crystal & space group & system & functional & remark & κ$_{lat}$ along the b axis at 300 K from the phonon Boltzmann equation with a machine-learned potential [W/m-K] & κ$_L$ along c at 300 K (MLIP-BTE) [W/m-K] \\
\hline
intermetallic Nb$_2$V$_{10}$Au$_3$Hg & Pmmm & temperature: 300 & Boltzmann equation in PET-OMat, on a structure that the potential relaxed and DFT didn't & without scattering by electrons or spins; metallic, and in good metals electrons carry most of the heat; the lattice part leaves out scattering by electrons, so may be too high & 8.26 & 8.91 \\